Computed values

crystal & space group & functional & result \\
\hline
RbLiPbCl6 (rubidium lithium lead chloride) & P312, #149 & r2SCAN+SOC & hole-band spin splitting 15 meV; linear-in-k valence-band spin-splitting parameter 0.06 eV Å; CB spin splitting 0.00 meV \\
Rb2Tl2HgBr6 & C2/m & r2SCAN+SOC & hole-band spin splitting 0.00 meV; linear-in-k valence-band spin-splitting parameter 0.00 eV Å; CB spin splitting 0.00 meV; conduction-band spin-splitting coefficient α 0.00 eV Å \\
ZrF4 & P-1 & r2SCAN+SOC & hole-band spin splitting 0.00 meV; linear-in-k valence-band spin-splitting parameter 0.00 eV Å; CB spin splitting 0.00 meV; conduction-band spin-splitting coefficient α 0.00 eV Å \\
BaY2PtO5 (barium yttrium platinum oxide) & P4/mbm, #127 & r2SCAN+SOC & hole-band spin splitting 0.00 meV; linear-in-k valence-band spin-splitting parameter 0.00 eV Å; CB spin splitting 0.00 meV; conduction-band spin-splitting coefficient α 0.00 eV Å \\
BaAl2O4 & P212121 & r2SCAN+SOC & hole-band spin splitting 0.00 meV; CB spin splitting 0.00 meV \\
Sr2P7Cl & C2/c, #15 & r2SCAN+SOC & hole-band spin splitting 0.00 meV; linear-in-k valence-band spin-splitting parameter 0.00 eV Å; CB spin splitting 0.00 meV; conduction-band spin-splitting coefficient α 0.00 eV Å \\
LuGeO3Cl & C2/m & r2SCAN+SOC & hole-band spin splitting 0.00 meV; linear-in-k valence-band spin-splitting parameter 0.00 eV Å; CB spin splitting 0.00 meV; conduction-band spin-splitting coefficient α 0.00 eV Å \\
BaYCl5 (barium yttrium chloride) & C2/c, #15 & r2SCAN+SOC & hole-band spin splitting 0.00 meV; linear-in-k valence-band spin-splitting parameter 0.00 eV Å; CB spin splitting 0.00 meV; conduction-band spin-splitting coefficient α 0.00 eV Å \\
Ba2HgSb2 (barium mercury antimonide) & Cmc21, #36 & r2SCAN+SOC & hole-band spin splitting 27 meV; linear-in-k valence-band spin-splitting parameter 0.96 eV Å; CB spin splitting 19 meV; conduction-band spin-splitting coefficient α 0.77 eV Å \\
Ba3Sc(CO3)F7 & Cmcm, #63 & r2SCAN+SOC & hole-band spin splitting 0.00 meV; linear-in-k valence-band spin-splitting parameter 0.00 eV Å; CB spin splitting 0.00 meV; conduction-band spin-splitting coefficient α 0.00 eV Å \\
Ag2CdSiTe2Se2 & C2, #5 & r2SCAN+SOC & hole-band spin splitting 12 meV; linear-in-k valence-band spin-splitting parameter 0.52 eV Å; CB spin splitting 4 meV; conduction-band spin-splitting coefficient α 0.35 eV Å \\
K2Pt(CN)4 & Pccn & r2SCAN+SOC & hole-band spin splitting 0.00 meV; linear-in-k valence-band spin-splitting parameter 0.00 eV Å; CB spin splitting 0.00 meV; conduction-band spin-splitting coefficient α 0.00 eV Å \\
C15H16BrNO4 & P21 & r2SCAN+SOC & hole-band spin splitting 0.00 meV; CB spin splitting 0.00 meV \\
Li2PbGeTe4 & Cm, #8 & r2SCAN+SOC & hole-band spin splitting 13 meV; linear-in-k valence-band spin-splitting parameter 0.30 eV Å; CB spin splitting 280 meV; conduction-band spin-splitting coefficient α 0.58 eV Å \\
Cs2AgCuBr4 & Fddd & r2SCAN+SOC & hole-band spin splitting 0.00 meV; linear-in-k valence-band spin-splitting parameter 0.00 eV Å; CB spin splitting 0.00 meV; conduction-band spin-splitting coefficient α 0.00 eV Å \\
C7H8N2 & I-4, #82 & r2SCAN+SOC & hole-band spin splitting 0.00 meV; CB spin splitting 0.00 meV \\